Q: What does rev-vdW-DF2 give for the reaction TaNF* + H* → TaN* + HF* on N-terminated ε-TaN(10-11) (remark: a reactant or product has no intact minimum)?
A: The Ta-F bond length in the transition state (breaking bond) is 3.73 Å, the d(F–H) at the transition state for the incipient bond is 0.98 Å, the ν_imag of the transition state (magnitude, slab frozen) is 50 1/cm, the Bader charge on the adsorbate in the transition state (net) is -0.20 e and the E_ZPE(TS) − E_ZPE(IS) is 0.00 eV.